Simulation summary

| Compound | Symmetry | Functional | net magnetic moment μ [Bohr magnetons per atom] |
|---|---|---|---|
| BaTeF6 | R-3m | DFT-r2SCAN | 0.0 |